α-cristobalite SiO2(101) surface with 4.9 single silanol groups per nm², surface O atom (bonded to Si, and to Ta of the adsorbate; 0.1 Å above the adsorbate-free surface's top heavy atom) beside the adsorbed product of the step O-Ta(NMe2)4* + O3 → O-Ta(NMe2)3(NMeCH2-OOOH)* (earlier: Ta(NMe2)5 binds at O-H and loses NMe2 as HNMe2), coverage 0.61 per nm² | r²SCAN ΔSCF on r²SCAN+rVV10 geometries (remark: its lab check passed, but had no case like this; the product may have lower forms) | core-level O 1s binding energy (from the vacuum level of the adsorbate-free surface, calibrated to one measured line) 536.23 eV | core-level O 1s binding-energy shift (relative to the substrate's own line) -1.75 eV | initial-state part of the O 1s shift (relative to the substrate's own line) -0.87 eV | final-state (screening) part of the O 1s shift (relative to the substrate's own line) -0.88 eV
Si(100)-(2×1) with two H atoms per dimer, one at each end, O atom (bonded to 2 Si of the surface) of reacted MoOCl4 (split into Cl4Mo (on H) and O (on Si)), coverage 0.85 per nm² | PBEsol ΔSCF on r²SCAN+rVV10 geometries (remark: its lab check passed, but had no case like this; other products may be lower) | core-level O 1s binding energy (from the vacuum level of the adsorbate-free surface, calibrated to one measured line) 536.07 eV
hydroxylated (-111) surface of monoclinic HfO2 with 2.3 terminal and 2.3 bridging OH groups per nm², surface O atom (bonded to Hf, and to Zn of the adsorbate; 0.1 Å above the adsorbate-free surface's top heavy atom) beside the adsorbed product of the step O-H* + O-ZnEt* → (O)2Zn* + C2H6 (earlier: ZnEt2 binds at O-H and loses Et as C2H6), coverage 0.76 per nm² | PBEsol ΔSCF on r²SCAN+rVV10 geometries (remark: its lab check passed, but had no case like this; the product may have lower forms) | core-level O 1s binding energy (from the vacuum level of the adsorbate-free surface, calibrated to one measured line) 534.77 eV | core-level O 1s binding-energy shift (relative to the substrate's own line) -0.58 eV
bare Si0.5Ge0.5(100) slab with surface dimers buckled in a p(2 × 2) pattern, O atom (bonded to H and O) of intact adsorbed H2O2, coverage 0.82 per nm² | PBEsol ΔSCF on r²SCAN+rVV10 geometries (remark: one random arrangement of the alloy; at best metastable, as a reacted form is lower; less sure, as electrons probably drifted into a level that the hole pulls down) | core-level O 1s binding energy (from the vacuum level of the adsorbate-free surface, calibrated to one measured line) 537.04 eV
fluorinated bixbyite In2O3(111), with 3.4 bridging F per nm², O atom (in CHO2; bonded to C, and to In of the surface; one of 2 alike) of reacted HCOOH (split into CHO2 (on In) and H (on O)), coverage 0.56 per nm² | HSE06 ΔSCF on r²SCAN+rVV10 geometries (remark: its lab check passed, but had no case like this; other products may be lower) | core-level O 1s binding energy (from the vacuum level of the adsorbate-free surface, calibrated to one measured line) 537.60 eV | core-level O 1s binding-energy shift (relative to the substrate's own line) 2.23 eV
pristine wurtzite ZnO(10-10), surface O atom (bonded to 2 Zn, and to Mo of the adsorbate; 0.1 Å above the adsorbate-free surface's top heavy atom; one of 2 alike) beside reacted MoO2Cl2 (split into ClMoO2 (on O and Zn) and Cl (on Zn)), coverage 0.75 per nm² | r²SCAN ΔSCF on r²SCAN+rVV10 geometries (remark: its lab check passed, but had no case like this; other products may be lower) | core-level O 1s binding energy (from the vacuum level of the adsorbate-free surface, calibrated to one measured line) 535.39 eV | core-level O 1s binding-energy shift (relative to the substrate's own line) -0.08 eV | initial-state part of the O 1s shift (relative to the substrate's own line) -0.05 eV | final-state (screening) part of the O 1s shift (relative to the substrate's own line) -0.03 eV